a bilayer of HfSSe (S-Hf-Se from the bottom) on HfS2 midway between AbC AbC and AbC BcA stacking, sites lettered from the bottom, anions in capitals, strained to a common lattice
functional: rev-vdW-DF2
remark: not checked against measurements
change in electrostatic potential from the bottom vacuum to the top vacuum: -2.8 mV

vertically stacked bilayer of SnSSe over PtSe2 (SnSSe ordered S-Sn-Se from below) in AbC BcA stacking, sites labeled bottom to top, uppercase for anions and lowercase for cations, strained to the same lattice parameter
functional: optB86b-vdW
remark: not checked against measurements
change in electrostatic potential from the bottom vacuum to the top vacuum: 232.5 mV
rigid-layer shear (C) mode frequency: 17.2 cm⁻¹
rigid-layer breathing mode frequency: 29.6 cm⁻¹